Calculated properties

According to r2SCAN, CaCu2ZnSi [Imm2] (remark: metallic, and in good metals electrons carry most of the heat) has a bulk/shear modulus ratio of 2.72, a longitudinal acoustic velocity of 4.94 km/s, a sound velocity v$_T$ (shear mode) of 2.45 km/s, a v$_m$ of 2.75 km/s, a characteristic Debye temperature Θ of 320 K and a minimum lattice thermal conductivity κ$_{min}$ of 0.84 W/(m·K).

According to r2SCAN, Al6 Cu1 Ga1 [P4/mmm] (remark: metallic, and in good metals electrons carry most of the heat) has a bulk/shear modulus ratio of 2.68, a longitudinal acoustic velocity of 5.94 km/s, a sound velocity v$_T$ (shear mode) of 2.97 km/s, a v$_m$ of 3.33 km/s, a characteristic Debye temperature Θ of 399 K and a minimum lattice thermal conductivity κ$_{min}$ of 1.1 W/(m·K).